rock-salt MgSe (space group Fm-3m), Ge substituting for Se, 1 in 27 | r2SCAN | total spin magnetic moment of the cell 2 μ_B | largest atomic spin magnetic moment 0.759 μ_B
tetragonal Sr3BeN2O (space group P4/mmm), gallium atom occupying a beryllium lattice site (GaBe), 1 in 4 | WC (remark: doubtful) | total spin magnetic moment of the cell 0.333 μ_B | largest atomic spin magnetic moment 0.015 μ_B
monoclinic MgNi2O4 (space group C2/m), neutral interstitial fluorine (F_i), 28-atom cell | HISS | total spin magnetic moment of the cell 7 μ_B | largest atomic spin magnetic moment 0.918 μ_B
monoclinic CuSO3 (space group C2/m), neutral interstitial copper (Cu_i), 30-atom cell | SCAN+rVV10 (remark: doubtful: the moment doesn't fit the electron count, so bands are partly filled on this k-mesh) | total spin magnetic moment of the cell 0.858 μ_B | largest atomic spin magnetic moment 0.585 μ_B
M-type LuTaO4, hafnium atom occupying a lutetium lattice site (HfLu), 1 in 4 | PBEsol (remark: doubtful: the moment doesn't fit the electron count, so bands are partly filled on this k-mesh) | total spin magnetic moment of the cell 0.800 μ_B | largest atomic spin magnetic moment 0.200 μ_B
rhombohedral Ag2PbSnCl6 (space group R3), neutral silver vacancy (VAg) (site 1 of 2), 30-atom cell | TASK | total spin magnetic moment of the cell 1.008 μ_B | largest atomic spin magnetic moment 0.363 μ_B
baddeleyite-type TiO2 (space group P21/c), Fe substituting for Ti, 1 in 16 | LDA+U | total spin magnetic moment of the cell 4 μ_B | largest atomic spin magnetic moment 3.712 μ_B
chalcopyrite CuAlS2 (space group I-42d), Mo substituting for Cu, 1 in 8 | LDA | total spin magnetic moment of the cell 5 μ_B | largest atomic spin magnetic moment 4.062 μ_B